DFT results

Crystal & Symmetry & Method & Result \\
\hline
Ta2MoIr & Fm-3m & DFT-r2SCAN & energy of formation -0.44 eV per atom \\
hexagonal LaLiSb & P$\bar{6}$m2 & r²SCAN+rVV10 & volume 26.1 Å³ per atom \\
hexagonal BiHgPt$_{2}$ & P$\bar{6}$m2 & r²SCAN+rVV10 & net moment 0.00 μB per atom \\
Ti6ZnGa & P-6m2 & DFT-r2SCAN & density 5.21 g/cm³; energy above competing phases 184 meV/atom; cohesive energy 4.11 eV/atom; states at Fermi level 0.99 per eV per atom \\